- rhombohedral Cs$_2$Au$_3$Sn$_2$ (R-3m, #166): r2SCAN meta-GGA density 5.78 g/cm³, energy above competing phases 323 meV/atom, cohesive energy 2.66 eV/atom, states at Fermi level 0.43 per eV per atom